First-principles data

[scalar-relativistic r2SCAN] an isolated pair of neutral Si and Sb atoms, lowest electronic state found: HOMO energy at 0.7 Å = -2.97 eV, HOMO energy at 0.8 Å = -3.01 eV, HOMO energy at 0.9 Å = -3.32 eV, HOMO energy at 1 Å = -3.58 eV, HOMO energy at 1.1 Å = -3.80 eV, HOMO energy at 1.2 Å = -4.07 eV
[PBEsol on r2SCAN+rVV10 geometries] slab model of the orthorhombic Pca21 Hf0.5Zr0.5O2 (011) surface (free-standing, 8 cation layers), polar axis c, Hf and Zr in alternate planes, with 1 × (O²⁻ added on the positive face and O²⁻ taken off on the negative face) per 37 Å² cell (remark: not checked against measurements; it may have no barrier to the lower form; only metastable): E_vac at the face with positive polarisation charge referenced to E_vac at the face with negative polarisation charge = 1.32 eV
[r2SCAN on r2SCAN+rVV10 geometries] SiN:H (amorphous, H content 20 at.%, model Si44N62H26), reaction Si-H + HF → Si-F + H2 of one molecule with one Si-H bond, one bond (1.47 Å) selected as representative, nearest neighbors of the attacked Si: H 1.47 Å, N 1.72 Å, N 1.75 Å, N 1.85 Å, leaving H bonded to 1 Si (remark: the same calculation in r2SCAN+rVV10 missed its lab check on reaction energies; the glass is a bond-switching model): reaction energy E_rxn (w.r.t. the isolated molecule and bare glass, by-product outgassed, negative if downhill) = -1.37 eV
[ωB97M-V/C-PCM//B3LYP-D4] Ge–Si bond-breaking reaction of the SiGe model cluster Ge(SiH3)(OH)2-SiH3 with HF and AcOH in water, associative mechanism, not the lowest pathway located, 3 additional explicit waters, preformed etchant complex at 1 mol/L (remark: this method missed its lab check; rough, as a constrained structure stands in for a saddle; ωB97M-V's barriers for Ge and SiGe are far above those from measured etch rates): activation free energy at 25 °C (largest rise from the reactants or any earlier minimum) = 155.5 kJ/mol